Computed values

compound  symmetry  functional  result
CSSeTa2  P3m1, #156  r²SCAN+rVV10  absolute value of eQV_zz/h at the sulfur nucleus 3.55 MHz; highest nuclear quadrupole resonance frequency of sulfur 1.78 MHz
Au6Ge2Sb  C2/m  r2SCAN  absolute value of eQV_zz/h at the antimony nucleus 116 MHz; highest nuclear quadrupole resonance frequency of antimony 34.6 MHz
AgBrCl3Fe  P1, #1  r²SCAN+U+rVV10  absolute value of eQV_zz/h at the bromine nucleus 146 MHz; highest nuclear quadrupole resonance frequency of bromine 81.6 MHz
AlAsTe  Pca21, #29  r2SCAN  absolute value of eQV_zz/h at the arsenic nucleus 219 MHz; highest nuclear quadrupole resonance frequency of arsenic 109 MHz; principal component of the electric field gradient at the tellurium site 42.9 ×10²¹ V/m²; tellurium electric field gradient (EFG) asymmetry parameter 0.02
SrFeAlO4  I-4  r²SCAN+U  absolute value of eQV_zz/h at the oxygen nucleus 1.74 MHz; highest nuclear quadrupole resonance frequency of oxygen 0.514 MHz
Ca2PdGa  P21/m  r2SCAN  absolute value of eQV_zz/h at the gallium nucleus 14.1 MHz; highest nuclear quadrupole resonance frequency of gallium 7.08 MHz
Ba6N6ORe2  R-3, #148  r2SCAN  absolute value of eQV_zz/h at the rhenium nucleus 3414 MHz; highest nuclear quadrupole resonance frequency of rhenium 1024 MHz; principal component of the electric field gradient at the oxygen site 0.19 ×10²¹ V/m²; oxygen electric field gradient (EFG) asymmetry parameter 0.00; absolute value of eQV_zz/h at the oxygen nucleus 0.115 MHz; highest nuclear quadrupole resonance frequency of oxygen 0.035 MHz
PdTi4V  C2/m, #12  r2SCAN  absolute value of eQV_zz/h at the palladium nucleus 131 MHz; highest nuclear quadrupole resonance frequency of palladium 37.3 MHz
AlO6PaTi  P-31c, #163  r2SCAN  absolute value of eQV_zz/h at the oxygen nucleus 1.49 MHz; highest nuclear quadrupole resonance frequency of oxygen 0.418 MHz
Br3EuSbYb2  P4/mmm, #123  r²SCAN+rVV10  absolute value of eQV_zz/h at the antimony nucleus 53.7 MHz; highest nuclear quadrupole resonance frequency of antimony 16.1 MHz
CuMoPt2  Pmmm, #47  r2SCAN  absolute value of eQV_zz/h at the copper nucleus 7.05 MHz; highest nuclear quadrupole resonance frequency of copper 3.94 MHz
Eu(SCN)2  C2/c  r2SCAN  absolute value of eQV_zz/h at the sulfur nucleus 35.3 MHz; highest nuclear quadrupole resonance frequency of sulfur 17.7 MHz